{"compound": "amorphous multicomponent oxide with In, Ga and Zn cations in a mole ratio of 1:1:2", "system": "O atom (bonded to 2 Ga and 1 Zn; 2.88 Å from the defect) at an O vacancy holding one H (charge +1; as H on metal; the missing O was bonded to 2 Ga and 1 Zn; nearest metals Ga at 1.8 Å, Zn at 2.2 Å, Ga at 2.9 Å, Zn at 3.1 Å and Zn at 3.2 Å)", "method": "r2SCAN", "remark": "not checked against measurements; a learned potential made the glass; includes a lasting rearrangement of the glass; without the cell's charged background, about 0.2 eV higher per unit of positive charge; with the core hole its sign may differ", "initial-state contribution to the O 1s binding energy shift from the average over O atoms in the defect-free film [eV]": 0.23, "O 1s BE shift (initial state only, same atom, defective minus pristine) [eV]": 0.40}